* MgLa6In (Cm), neutral La vacancy (site 5 of 6), 24-atom cell, from the pure elements: PET-OMAD-S (machine-learned potential) ΔEf 0.85 eV
* BiSb₃Se₂Te₄ (Cm, no. 8), atomically thin sheet, 1L nanosheet: RPBE+D3 conduction band minimum below the vacuum level 4.15 eV